Computed values

| Crystal | Case | Theory | Remark | Adsorption energy of the reacted state relative to the gas-phase molecule (negative if exothermic) [eV] |
|---|---|---|---|---|
| Si$_{2}$Cl$_{6}$ + bare wurtzite ZnO(10$\bar{1}$0) system | coverage 0.75 per nm², reacted: split into Si2Cl5 (on O and Zn) and Cl (on Zn), 1 Si-Cl bond opened | ωB97M-V//r2SCAN+rVV10 | not checked against measurements; other products may be lower | -4.16 |
| HCOOH on an a-HfO$_{2}$ slab with a surface density of 6.7 F per nm² | coverage 0.84 per nm², reacted: split into CHO2 (on Hf) and H (on O), 1 O-H bond opened | ωB97M-V//r2SCAN+rVV10 | not checked against measurements; one small patch, and a learned potential made the glass; the surface is metastable, as it has a lower form; other products may be lower | -1.84 |
| GaEt3/Ni(111) (clean surface) | coverage 1.20 per nm², reacted: split into GaC2H5 (on Ni) and 2 × C2H5 (on Ni), 2 Ga-C bonds opened | r2SCAN+rVV10 | this method missed its lab check; other products may be lower | -2.89 |
| InMe3 adsorbed on fluorinated α-Al2O3(0001), with 5.1 terminal F and 5.1 bridging F per nm² | coverage 0.73 per nm², reacted: split into InC2H6 (on F) and CH3 (on Al), 1 In-C bond opened | ωB97M-V//r2SCAN+rVV10 | not checked against measurements; other products may be lower | -2.09 |
| O$_{3}$ adsorbed on GaN(0001) with 3/4 of the surface Ga atoms capped by H | coverage 0.95 per nm², reacted: split into O2H (with H from the surface, on Ga) and OH (with H from the surface, on Ga), 1 O-O bond opened | rev-vdW-DF2//r2SCAN+rVV10 | not checked against measurements; the slab has an unscreened polarization field; other products may be lower | -6.54 |
| atomic nitrogen on hydrogen-terminated germanium (110) with one hydrogen per top-layer germanium atom | coverage 0.74 per nm², reacted: NH2 (with H2 from the surface, on Ge) | ωB97M-V//r2SCAN+rVV10 | not checked against measurements; other products may be lower | -4.67 |
| HBr on hexagonal La$_{2}$O$_{3}$(0001) fluorinated to 15.0 F per nm² | coverage 0.83 per nm², reacted: split into Br (on La) and H (on F), 1 Br-H bond opened | r2SCAN+rVV10 | not checked against measurements; one of several forms of this termination; the surface is metastable, as it has a lower form; other products may be lower | -0.62 |
| acetic acid adsorbed on amorphous Si3N4 with 4.3 F and 4.3 NH per nm² | coverage 0.86 per nm², reacted: split into C2H3O2 (on Si) and H (on N), 1 O-H bond opened | r2SCAN+rVV10 | not checked against measurements; one small patch, and a learned potential made the glass; the surface is metastable, as it has a lower form; other products may be lower | -1.02 |
| SiMe3(OMe) adsorbed on bare monoclinic ZrO2(-111) | coverage 0.75 per nm², reacted: split into SiC3H9 (on O) and CH3O (on Zr), 1 Si-O bond opened | r2SCAN+rVV10 | not checked against measurements; other products may be lower | -2.27 |